With PBE, we obtain for rhombohedral LiLa$_2$FeO$_6$ in No. 148 a largest site-resolved magnetic moment of 2.19 Bohr magnetons, a magnetisation μ$_{0M}$ of 0.00 T and an energy of the lowest non-ferromagnetic order relative to the ferromagnetic state of -16 meV per magnetic atom.
Calculations on orthorhombic BaCa$_2$RhO$_5$ in No. 71 with r²SCAN yield a largest site-resolved magnetic moment of 0.42 Bohr magnetons, a magnetisation μ$_{0M}$ of 0.00 T and an energy of the lowest non-ferromagnetic order relative to the ferromagnetic state of -6 meV per magnetic atom.